Simulation summary

1. iridium [Fm-3m], substitutional In on the Ir site at the 1/2⟨110⟩ 60° dislocation, 1/2⟨110⟩(111) slip system, dislocation line along ⟨110⟩, one defect every 8.1 Å along the dislocation: PBEsol distance of its best site from the core's centre 3.6 Å